DFT results

A surface Si atom (bonded to O and 2 Si, and to O of the adsorbate; 1.5 Å below the adsorbate-free surface's top heavy atom) beside reacted N2O (split into N2 (with no bond to the surface) and O (on Si)) on Si(100)-(2×1), with one OH and one H on each dimer, and every OH on the same side of the row (coverage 0.85 per nm²) was studied in r2SCAN+rVV10 (remark: other products may be lower), where its bond distance R(Si–O) equals 1.65 Å, its r(Si-Si) equals 2.35 Å and its Si(surface)-O(adsorbate) bond distance equals 1.65 Å.
Sn in place of one Si atom 0.6 Å below the Co/Si-terminated CoSi(100) surface (Sn relaxes off the site) was studied in rev-vdW-DF2 (remark: this method missed its lab check on pure metals), where its impurity segregation energy, E(this site) − E(same site type 4.4 Å deep) equals -1.53 eV.
SiH3(NMe2) adsorbed on bare wurtzite ZnO(10-10) (coverage 0.75 per nm², intact) was studied in r2SCAN+rVV10 (remark: at best metastable, as a reacted form is lower in r2SCAN+rVV10), where its q$_{ads}$ (Bader, net) equals 0.17 e and its vacuum level shift upon adsorption equals -0.03 eV.
Cu on Mo's site in free-standing monolayer 2H-MoSe2 was studied in HSE06 hybrid DFT (remark: a lower bound, as the guest's own compounds aren't counted; not checked against measurements), where its formation energy of the neutral defect, Mo-rich, relative to face-centred cubic Cu equals 5.17 eV and its formation energy of the neutral defect, Se-rich, relative to face-centred cubic Cu equals 2.86 eV.
a layer of adsorbed SiH on the Si-terminated PtSi(011) slab (axes labelled so that b < a < c) (in-plane cell area 1.58 nm²) was studied in rev-vdW-DF2 (remark: not checked against measurements; the surface itself rearranges; a forced packing, past saturation), where its E$_f$ per adsorbate at 12.7 nm⁻² (average, referenced to SiH$_4$(g) and H$_2$(g)) equals -0.07 eV.
an antiparallel bilayer of GaS on H-MoTe2 midway between AbA BaaB and AbA CbbC stacking (stacking order: bottom → top, anions: uppercase, in-plane lattices: strained to match) was studied in optB86b-vdW (remark: not checked against measurements), where its ΔV (top vacuum − bottom vacuum) equals 6.1 mV.
Within rev-vdW-DF2, CH$_3$C(CH$_2$)CH$_2$ on N/Ti-terminated TiN(100) (remark: this method missed its lab check) is found to have an E$_f$ (vs. CH$_4$(g), H$_2$(g)) of 2.86 eV.
Migration of the Ti$_\text{Cu}$–V$_\text{Cu}$ pair in Cu (path: the lowest for long-range travel) was studied in r2SCAN meta-GGA (remark: a rival form or path lies close; the same calculation in PBEsol missed its lab check), where its activation volume for migration (positive when the barrier increases with pressure) equals 2.0 Å³, its strain derivative of the migration barrier for biaxial strain in the (111) plane (tensile positive), minimum over orientations equals -34 meV/%, its biaxial strain sensitivity of the activation energy for migration, (111) plane, tension positive, signed maximum over orientations equals -19 meV/%, its smallest signed change in migration barrier per unit tensile strain over all orientations, uniaxial stress along [100] equals -64 meV/% and its max. dE_m/dε over orientations (uniaxial stress ∥ [100], tensile ε > 0) equals 40 meV/%.
Within optB88-vdW//rev-vdW-DF2, Zn adatom layer on the (0001) face of ruthenium (in-plane cell area 1.02 nm²) (remark: not checked against measurements) is found to have an average chemisorption or physisorption energy per adsorbate at 1.0 per nm², negative if bound of -1.59 eV and an average chemisorption or physisorption energy per adsorbate at 15.7 per nm², negative if bound of -1.82 eV.
Within HSE06 ΔSCF on r2SCAN geometries, an O atom (neighbours Ga at 1.92 Å (which has 5 O), In at 2.15 Å (6 O), In at 2.22 Å (6 O), In at 2.28 Å (6 O)) in a-InGaO (In:Ga = 1:1) (melt-quench model no. 1, without defects) (remark: not checked against measurements; a learned potential made the glass) is found to have an oxygen 1s core-level binding energy minus its mean value in the film without defects of 0.04 eV.
Within r2SCAN on HSE06 geometries, a H–H defect pair (H$_\text{i}$–H$_\text{i}$) in α-Al$_2$O$_3$ (charge -1, spin 1/2, about C1 symmetry, nucleus: O with 4 Al at 1.86 to 1.99 Å and 1 H at 2.02 Å, 2.02 Å from the atom with the most spin) (remark: this charge is never the stable one) is found to have a nuclear quadrupole coupling constant of ¹⁷O of 2.15 MHz and an integrated spin magnetization in the atom's Voronoi volume of 0.053 electrons.
gaseous PH2(NEtMe) (name: (ethylmethylamino)phosphine) was studied in ωB97X-D3(BJ), where its zero-point energy equals 3.536 eV.